First-principles data

CH2 adsorbed on Ru(0001) precovered with 2.9 tmm per nm² (1.02 nm² cell, tmm: trimethylenemethane) was studied in rev-vdW-DF2, where its shortest bond from adsorbate C to surface Ru equals 2.02 Å, its shortest bond from adsorbate H to surface Ru equals 1.81 Å and its longest C-H bond length within the adsorbate equals 1.20 Å.
CH3C(CH)CH3 adsorbed on Al/Ru-terminated RuAl(110) was studied in rev-vdW-DF2, where its shortest bond from adsorbate C to surface Ru equals 2.09 Å, its shortest bond from adsorbate C to surface Al equals 2.20 Å and its longest C-C bond length within the adsorbate equals 1.52 Å.